[r2SCAN meta-GGA] Cu₂ScZn [Fm-3m, #225]: reflectivity (450 nm) = 32 %, reflectivity (550 nm) = 54 %, reflectivity (633 nm) = 71 %, reflectivity (650 nm) = 71 %
[r2SCAN meta-GGA] Ca₂In₃Rh₂Sn [Cm, #8]: reflectivity (450 nm) = 46 %, reflectivity (550 nm) = 45 %, reflectivity (633 nm) = 51 %, reflectivity (650 nm) = 53 %
[r2SCAN meta-GGA] B₂MoTa₂ [P4/mbm, #127]: reflectivity (450 nm) = 51 %, reflectivity (550 nm) = 50 %, reflectivity (633 nm) = 55 %, reflectivity (650 nm) = 56 %
[r2SCAN meta-GGA] La2ScRh4Ga3 [P-4m2]: reflectivity (450 nm) = 50 %, reflectivity (550 nm) = 52 %, reflectivity (633 nm) = 50 %, reflectivity (650 nm) = 51 %